(110) tetragonal MgPtIn surface in I4mm, thickness t = 14.7 Å by mBEEF (remark: doubtful: it includes the strain energy of another functional's geometry) => surface energy per unit area 0.7 J m-2